Simulation summary

DD-PBE0 on HSE06 geometries run on monoclinic ZrO2 [P21/c], interstitial Zr, charge +1, spin 1/2, about C1 symmetry, nucleus: Zr with 7 O at 2.06 to 2.33 Å and 1 Zr at 2.57 Å, 2.57 Å from the atom with the most spin (remark: hardly checked against measurements for such a metal; the orbital term is left out, and may be large; the isotropic part lacks core polarization) finished: axial hyperfine parameter b of ⁹¹Zr (defined by A∥ = a + 2b) = 2.39 MHz
PBEsol on HSE06 geometries run on HfZrO4 [Pc], C on the O site (CO), polar orthorhombic phase, Hf and Zr in alternate (001) planes, charge +1, spin 1/2, on the O site with 2 Hf and 2 Zr at a mean 2.19 Å, about C1 symmetry, nucleus: Zr with 7 O at 2.04 to 2.27 Å, 4.52 Å from the atom with the most spin (remark: this charge is never the stable one; the isotropic part lacks core polarization) finished: axial hyperfine parameter b of ⁹¹Zr (defined by A∥ = a + 2b) = -1.32 MHz